calcium metaniobate (CaNb2O6) in C2/m, +1% biaxial strain in the (001) plane, other dimensions held / r2SCAN / energy relative to the unstrained cell: 2.464 meV/atom / mean in-plane stress, positive in tension: 2.804 GPa
zincblende zinc sulphide in F-43m, +1% uniaxial strain along [001] / PBEsol / energy relative to the unstrained cell: 0.321 meV/atom / uniaxial stress, positive in tension: 0.598 GPa
intermetallic Nb2V3Fe in R-3m, +3% biaxial strain in the (0001) plane / SevenNet-l3i5 (machine-learned potential) / energy relative to the unstrained cell: 16.64 meV/atom / mean in-plane stress, positive in tension: 6.192 GPa
intermetallic ScZrRuPt in F-43m, +1% biaxial strain in the (001) plane / PBEsol (remark: doubtful) / energy relative to the unstrained cell: -0.382 meV/atom
zinc bismuth iodide ZnBiI in Cmcm, -0.8% uniaxial strain along [001] / MACE-MPA-0+D3(BJ) (machine-learned potential) / energy relative to the unstrained cell: 0.166 meV/atom / uniaxial stress, positive in tension: -0.195 GPa
ordered Mg0.2Zn0.8S0.6Se0.4 in R3m, +1.2% uniaxial strain along [1-100] / PET-OMat-S (machine-learned potential) / energy relative to the unstrained cell: 0.761 meV/atom / uniaxial stress, positive in tension: 0.911 GPa
CsMg4PAs2 in P4/mmm, -1% biaxial strain in the (100) plane / r2SCAN / energy relative to the unstrained cell: 1.236 meV/atom / mean in-plane stress, positive in tension: -0.766 GPa
ordered Sc0.5In0.5N in P4/nmm, +0.75% biaxial strain in the (001) plane / r2SCAN / energy relative to the unstrained cell: 1.276 meV/atom / mean in-plane stress, positive in tension: 2.475 GPa
ilmenite cadmium metastannate in R-3, +1.5% uniaxial strain along [11-20], other dimensions held / MACE-MPA-0 (machine-learned potential) / energy relative to the unstrained cell: 2.200 meV/atom / uniaxial stress, positive in tension: 3.441 GPa
ordered Sn0.5Ge0.5S2 in I-4, +3% biaxial strain in the (100) plane / LDA / energy relative to the unstrained cell: 6.440 meV/atom / mean in-plane stress, positive in tension: 1.459 GPa
Cu2HgSiSTe2Se in Cm, +3.6% shear strain between [001] and [010] / r²SCAN+D4 / energy relative to the unstrained cell: 2.628 meV/atom / shear stress: 0.970 GPa
AlN in Fm-3m, -1.5% biaxial strain in the (111) plane / PET-OMAD-S+D3(BJ) (machine-learned potential) / energy relative to the unstrained cell: 8.746 meV/atom / mean in-plane stress, positive in tension: -11.82 GPa
CdZn5S4Se2 in P3m1, +2.25% shear strain between [0001] and [11-20] / r2SCAN / energy relative to the unstrained cell: 0.810 meV/atom / shear stress: 0.536 GPa
ordered GaP0.4As0.4Sb0.2 in R3m, +1% biaxial strain in the (10-10) plane / PET-OMAD-S (machine-learned potential) / energy relative to the unstrained cell: 1.812 meV/atom / mean in-plane stress, positive in tension: 1.271 GPa
strontium carbonate (SrCO3) in R3m, +2% uniaxial strain along [1-100] / r2SCAN / energy relative to the unstrained cell: 1.931 meV/atom / uniaxial stress, positive in tension: 2.401 GPa
intermetallic Ti3Pt4 in I4/mmm, -1.6% uniaxial strain along [100] / PET-MAD-S 1.6 (machine-learned potential) / energy relative to the unstrained cell: 0.431 meV/atom / uniaxial stress, positive in tension: -0.515 GPa